With DFT (r2SCAN), we obtain for Ce3Li3NpS8 (space group R-3m) a m_e* (DOS) of 6.6 mₑ, a 300 K effective density of conduction-band states N_C of 4.3e+20 cm⁻³, an energy separation to the next conduction band of the same spin of 0.02 eV, an E_CBM(opposite spin) − E_CBM of 0.74 eV, a m_h* (DOS) of 22 mₑ and a valence band effective density of states N_v at room temperature of 2.5e+21 cm⁻³.
Calculations on BeCr2S4 (space group Fd-3m) with DFT (r2SCAN) yield a m_e* (DOS) of 0.98 mₑ, a 300 K effective density of conduction-band states N_C of 2.4e+19 cm⁻³, an energy separation to the next conduction band of the same spin of 0.05 eV, an effective mass of holes of 4.1 mₑ, a m_h* (DOS) of 9.4 mₑ and a valence band effective density of states N_v at room temperature of 7.3e+20 cm⁻³.
Calculations on Ba6Zn6HfS14 (space group I4/mcm) with DFT (r2SCAN) yield a m_e* (DOS) of 3.8 mₑ, a 300 K effective density of conduction-band states N_C of 1.8e+20 cm⁻³, an energy offset of the second conduction band from the first of 0.00 eV, an effective mass of holes of 2.7 mₑ, a m_h* (DOS) of 3.9 mₑ and a valence band effective density of states N_v at room temperature of 2e+20 cm⁻³.
With r2SCAN+rVV10, we obtain for Rb8I3BrCl4 (space group R-3m) a m_e* (DOS) of 0.39 mₑ, a 300 K effective density of conduction-band states N_C of 6.1e+18 cm⁻³, an energy offset of the second conduction band from the first of 0.85 eV, an effective mass of holes of 4.7 mₑ, a m_h* (DOS) of 7.6 mₑ and a valence band effective density of states N_v at room temperature of 5.2e+20 cm⁻³.
Calculations on AsCLi3NiO7 (space group P21/m) with r2SCAN+U yield a m_e* (DOS) of 23 mₑ, a 300 K effective density of conduction-band states N_C of 2.8e+21 cm⁻³, an energy separation to the next conduction band of the same spin of 0.00 eV, an effective mass of holes of 12 mₑ, a m_h* (DOS) of 8.8 mₑ and a valence band effective density of states N_v at room temperature of 6.6e+20 cm⁻³.
With DFT (r2SCAN), we obtain for F12Na6P (space group P-1) a m_e* (DOS) of 26 mₑ, a 300 K effective density of conduction-band states N_C of 3.3e+21 cm⁻³, a m_h* (DOS) of 28 mₑ, a valence band effective density of states N_v at room temperature of 3.7e+21 cm⁻³ and a ΔE to next VB (same spin) of 0.00 eV.
With r2SCAN+rVV10, we obtain for CdGeTe4Tl2 (space group I-42m) a m_e* (DOS) of 0.61 mₑ, a 300 K effective density of conduction-band states N_C of 1.2e+19 cm⁻³, an energy offset of the second conduction band from the first of 0.86 eV, an effective mass of holes of 0.45 mₑ, a m_h* (DOS) of 0.58 mₑ and a valence band effective density of states N_v at room temperature of 1.1e+19 cm⁻³.
Calculations on AuBiO2 (space group P63/mmc) with DFT (r2SCAN) yield a m_e* (DOS) of 0.46 mₑ, a 300 K effective density of conduction-band states N_C of 7.7e+18 cm⁻³, an energy offset of the second conduction band from the first of 0.78 eV, an effective mass of holes of 1.5 mₑ, a m_h* (DOS) of 2.6 mₑ and a valence band effective density of states N_v at room temperature of 1.1e+20 cm⁻³.
Calculations on Ca6FNSn2 (space group Fm-3m) with DFT (r2SCAN) yield a m_e* (DOS) of 0.32 mₑ, a 300 K effective density of conduction-band states N_C of 4.5e+18 cm⁻³, an energy offset of the second conduction band from the first of 0.00 eV, an effective mass of holes of 0.13 mₑ, a m_h* (DOS) of 0.49 mₑ and a valence band effective density of states N_v at room temperature of 8.7e+18 cm⁻³.
Calculations on C11H5F4NO (space group P-1) with r2SCAN+rVV10 yield a m_e* (DOS) of 6.4 mₑ, a 300 K effective density of conduction-band states N_C of 4e+20 cm⁻³, an energy offset of the second conduction band from the first of 0.14 eV, an effective mass of holes of 9.9 mₑ, a m_h* (DOS) of 7.6 mₑ and a valence band effective density of states N_v at room temperature of 5.3e+20 cm⁻³.
With DFT (r2SCAN), we obtain for Na2LiAlAs2 (space group Cmce) a m_e* (DOS) of 0.49 mₑ, a 300 K effective density of conduction-band states N_C of 8.7e+18 cm⁻³, an energy offset of the second conduction band from the first of 0.04 eV, an effective mass of holes of 0.66 mₑ, a m_h* (DOS) of 2.4 mₑ and a valence band effective density of states N_v at room temperature of 9.5e+19 cm⁻³.
With DFT (r2SCAN), we obtain for ClNa2O2 (space group C2/m) a m_e* (DOS) of 4.3 mₑ, a 300 K effective density of conduction-band states N_C of 2.2e+20 cm⁻³, an energy separation to the next conduction band of the same spin of 3.65 eV, an E_CBM(opposite spin) − E_CBM of 3.57 eV, an effective mass of holes of 3.6 mₑ and a m_h* (DOS) of 3.8 mₑ.
With r2SCAN+U, we obtain for potassium ferrate (K2FeO4) (space group Pnma) a m_e* (DOS) of 12 mₑ, a 300 K effective density of conduction-band states N_C of 1e+21 cm⁻³, an energy separation to the next conduction band of the same spin of 0.00 eV, an effective mass of holes of 12 mₑ, a m_h* (DOS) of 17 mₑ and a valence band effective density of states N_v at room temperature of 1.8e+21 cm⁻³.
With r2SCAN+rVV10, we obtain for Pd2RbSe3 (space group R-3m) a m_e* (DOS) of 0.75 mₑ, a 300 K effective density of conduction-band states N_C of 1.6e+19 cm⁻³, an energy offset of the second conduction band from the first of 0.39 eV, an effective mass of holes of 1.8 mₑ, a m_h* (DOS) of 6.5 mₑ and a valence band effective density of states N_v at room temperature of 4.1e+20 cm⁻³.
Calculations on BaICl (space group Pnma) with r2SCAN+rVV10 yield a m_e* (DOS) of 0.51 mₑ, a 300 K effective density of conduction-band states N_C of 9.2e+18 cm⁻³, an energy offset of the second conduction band from the first of 0.60 eV, an effective mass of holes of 1.5 mₑ, a m_h* (DOS) of 1.6 mₑ and a valence band effective density of states N_v at room temperature of 5.2e+19 cm⁻³.
With DFT (r2SCAN), we obtain for double perovskite GdO6RuSr2 a m_e* (DOS) of 1.9 mₑ, a 300 K effective density of conduction-band states N_C of 6.4e+19 cm⁻³, an energy separation to the next conduction band of the same spin of 0.36 eV, an effective mass of holes of 3.3 mₑ, a m_h* (DOS) of 3.8 mₑ and a valence band effective density of states N_v at room temperature of 1.9e+20 cm⁻³.
With DFT (r2SCAN), we obtain for BeCa2N2 (space group I4/mmm) a m_e* (DOS) of 0.36 mₑ, a 300 K effective density of conduction-band states N_C of 5.4e+18 cm⁻³, an energy offset of the second conduction band from the first of 1.50 eV, an effective mass of holes of 1.1 mₑ, a m_h* (DOS) of 2.9 mₑ and a valence band effective density of states N_v at room temperature of 1.2e+20 cm⁻³.
With r2SCAN+U, we obtain for CoLi2O8W2 (space group P-1) a m_e* (DOS) of 7.2 mₑ, a 300 K effective density of conduction-band states N_C of 4.8e+20 cm⁻³, an energy separation to the next conduction band of the same spin of 0.16 eV, an effective mass of holes of 6.8 mₑ, a m_h* (DOS) of 7.6 mₑ and a valence band effective density of states N_v at room temperature of 5.3e+20 cm⁻³.
Calculations on F8Li2NpY (space group I-4) with DFT (r2SCAN) yield a m_e* (DOS) of 20 mₑ, a 300 K effective density of conduction-band states N_C of 2.2e+21 cm⁻³, an energy separation to the next conduction band of the same spin of 0.04 eV, an E_CBM(opposite spin) − E_CBM of 0.78 eV, a m_h* (DOS) of 38 mₑ and a valence band effective density of states N_v at room temperature of 6e+21 cm⁻³.
With r2SCAN+rVV10, we obtain for Se2Sr (space group C2/c) a m_e* (DOS) of 1.0 mₑ, a 300 K effective density of conduction-band states N_C of 2.7e+19 cm⁻³, an energy offset of the second conduction band from the first of 0.18 eV, an effective mass of holes of 1.2 mₑ, a m_h* (DOS) of 3.3 mₑ and a valence band effective density of states N_v at room temperature of 1.5e+20 cm⁻³.
With DFT (r2SCAN), we obtain for CuNaO4P (space group P21/c) a m_e* (DOS) of 12 mₑ, a 300 K effective density of conduction-band states N_C of 1.1e+21 cm⁻³, an energy separation to the next conduction band of the same spin of 0.23 eV, an effective mass of holes of 3.6 mₑ, a m_h* (DOS) of 3.4 mₑ and a valence band effective density of states N_v at room temperature of 1.6e+20 cm⁻³.
With r2SCAN+rVV10, we obtain for Br2C6F4 (space group P21/c) a m_e* (DOS) of 0.71 mₑ, a 300 K effective density of conduction-band states N_C of 1.5e+19 cm⁻³, an energy offset of the second conduction band from the first of 0.02 eV, an effective mass of holes of 4.2 mₑ, a m_h* (DOS) of 7.4 mₑ and a valence band effective density of states N_v at room temperature of 5.1e+20 cm⁻³.
Calculations on Ca3VI8 (space group R-3m) with r2SCAN+U+rVV10 yield a m_e* (DOS) of 2.3 mₑ, a 300 K effective density of conduction-band states N_C of 8.7e+19 cm⁻³, an energy separation to the next conduction band of the same spin of 0.08 eV, an effective mass of holes of 10 mₑ, a m_h* (DOS) of 7.2 mₑ and a valence band effective density of states N_v at room temperature of 4.8e+20 cm⁻³.
Calculations on MnO6PoSr (space group P312) with DFT (r2SCAN) yield a m_e* (DOS) of 1.1 mₑ, a 300 K effective density of conduction-band states N_C of 2.7e+19 cm⁻³, an energy separation to the next conduction band of the same spin of 0.57 eV, an effective mass of holes of 16 mₑ, a m_h* (DOS) of 10 mₑ and a valence band effective density of states N_v at room temperature of 8.2e+20 cm⁻³.